Within HSE06 on r2SCAN+rVV10 geometries, AlN:Er (33.3 cat%), layered hexagonal structure with the layers fixed flat (cell and ions relaxed to zero stress, single Al32Er16N48 SQS cell) (remark: this method missed its lab check; 4f levels left out) is found to have a theoretical band gap (counting any defect levels) of 2.5 eV.
GaN:B (16.7 cat%), layered hexagonal structure with the layers fixed flat (on a wurtzite-phase (0001) template at -3% epitaxial strain, single quasirandom Ga40B8N48 supercell) was studied in r2SCAN+rVV10 (remark: the same calculation in HSE06 missed its lab check), where its theoretical band gap (counting any defect levels) equals 2.3 eV.